Calculated properties

Within r²SCAN+rVV10, a substitutional silicon impurity at the arsenic site (next to 3 Al and 1 In) in In2Al2P3As in R3m (1 out of 6) is found to have a calculated width of the largest electronic gap close to EF of 1.316 eV and a calculated gap between the highest occupied and lowest unoccupied levels of 0.000 eV.
Within DFT (PBEsol), Fe substituting for Cr in CaCr2B6 in Immm (1 in 6) (remark: doubtful: the average over energy may be far from the value at the Fermi level itself, and can even change the other way) is found to have an average DOS within approximately ±0.4 eV of the Fermi level of 0.446 states/eV per atom.
Within HSEsol, Hf4CuZn3 in P4/mmm is found to have an average DOS within approximately ±0.4 eV of the Fermi level of 0.544 states/eV per atom.
Within DFT (PBEsol), the (100) surface of mercury sulfide in Pmmn (6.3 Å thin film) is found to have an electron affinity χ of 4.9 eV.
Within PBEsol+D3(BJ), selenium disulfide in P1 is found to have a calculated width of the largest electronic gap close to EF of 1.459 eV and a calculated gap between the highest occupied and lowest unoccupied levels of 1.459 eV.
Ta5W4Ru in P4/mmm was studied in DFT (PBEsol) (remark: without LO-TO splitting), where its highest-frequency Γ mode without LO–TO splitting equals 215 cm⁻¹.
Within PET-MAD-S 1.6 (machine-learned potential), Al2Te2Se in I41md is found to have an average volume per atom of 35 Å³ per atom.
Sb substituting for P in In4NPAs2 in Pmm2 (1 in 4) was studied in DFT-LDA (remark: doubtful: it includes the strain energy of another functional's geometry), where its ΔE_sub equals 0.4 eV.
Within hybrid DFT (HSE06), a substitutional rhenium impurity at the tungsten site in WRh3 in P63/mmc (Re doping level: 16.7%) is found to have an average DOS within approximately ±0.4 eV of the Fermi level of 0.587 states/eV per atom.
Within DFT (r2SCAN), a neutral barium-site vacancy in Li3Ba2NbN4 in C2/c (60-atom supercell) is found to have an average outward displacement of the defect's nearest neighbors of -0.055 Å and a greatest distance moved by any host atom of 0.774 Å.
InAl2Ga3PAs5 in Cm was studied in PBE0@PBE, where its calculated band gap equals 2.1 eV.
A thin film exposing the (110) face of Ca2Sn2AsP (thickness ≈ 12 Å, Y substituted for the outermost Ca) was studied in HISS+SOC, where its workfunction equals 3.7 eV.
Within rVV10, VPt3S3Se5 in Cm is found to have an average DOS within approximately ±0.4 eV of the Fermi level of 0.393 states/eV per atom, a spin polarisation of the electronic states near the Fermi level of 46.29 % and a largest on-site spin moment of 1.114 μB.
Within rVV10, a freestanding sheet of CoSeBr in C2/m (2-layer) is found to have an electron affinity χ of 4.9 eV.
The (11-20) surface of CdGaAsS in R3m (16.2 Å film) was studied in DFT (PBEsol), where its surface energy σ equals 0.5 J/m².
The (010) surface of Al2Si2O7 in P21/c (9.3 Å thin film) was studied in N12-SX (remark: doubtful: it includes the strain energy of another functional's geometry), where its surface energy σ equals 1.2 J/m².
Within DFT (PBEsol), V2AuS4 in Imm2 is found to have an average DOS within approximately ±0.4 eV of the Fermi level of 0.593 states/eV per atom.
Within DFT (PBEsol), K2AuAgO4 in Amm2 is found to have an enthalpy of formation of -0.8 eV/atom.
Within DFT (PBEsol), the (001) surface of CaNi4Si6 in I-42m (4.2 Å thin film) is found to have a workfunction of 4.8 eV.
Within PET-MAD-S 1.6+D3(BJ) (machine-learned potential), BaPtTe in Cmcm is found to have an average volume per atom of 29 Å³ per atom.
In experiments on undoped GaN (P63mc), the band gap is 3.4 eV (bulk). Within DFT (r2SCAN), a substitutional rhenium impurity at the gallium site in gallium nitride (Re doping level: 2.78%) is found to have a calculated width of the largest electronic gap close to EF of 2.395 eV and a calculated gap between the highest occupied and lowest unoccupied levels of 0.000 eV.
A substitutional tin impurity at the zirconium site in scheelite-type zirconium silicate (1 out of 8) was studied in MACE-MPA-0 (machine-learned potential), where its ΔE_sub equals 6.2 eV.
A neutral cadmium-site vacancy (site 3 of 3) in Cd3ZnSe3Te in Pmm2 (32-atom supercell) was studied in DFT (PBEsol) (remark: doubtful), where its net μ_spin per cell equals 0.298 μB and its largest on-site spin moment equals 0.026 μB.
The (100) surface of perovskite bismuth indate in Pna21 (6.0 Å thin film) was studied in DFT (PBEsol), where its surface energy σ equals 0.8 J/m².
Within AM05, Y3IrCuNiAl3 in P-6 is found to have an enthalpy of formation of -0.6 eV/atom.
A substitutional tellurium impurity at the chlorine site in La2CN3Cl in Cmmm (1 out of 4) was studied in N12 (remark: doubtful), where its net μ_spin per cell equals 0.346 μB and its largest on-site spin moment equals 0.083 μB.
A neutral indium-site vacancy (site 4 of 6) in PdNi3In6 in P3m1 (30-site supercell, all Δμ = 0 relative to the elemental phases) was studied in r²SCAN+rVV10+SOC (remark: doubtful), where its ΔEf equals 1.7 eV.
RuFeIrSi in F-43m was studied in DFT (PBEsol), where its K0 equals 275 GPa.
Ba2MgGa7 in P-4m2 was studied in MACE-MPA-0 (machine-learned potential), where its c44 equals 36.10 GPa and its νH equals 0.235.
The (10-10) surface of Sc2Zn2O5 in P-3m1 (11.0 Å thin film) was studied in DFT (PBEsol), where its calculated band gap equals 2.0 eV.
Within v2-sregTM, the (11-20) surface of Hf4C2AsSe in P-6m2 (8.5 Å film) is found to have a calculated band gap of 0.0 eV.
Within AM05, Ba2Ru7O18 in P-1 is found to have an average DOS within approximately ±0.4 eV of the Fermi level of 0.703 states/eV per atom, a spin polarisation of the electronic states near the Fermi level of -0.50 % and a largest on-site spin moment of 0.179 μB.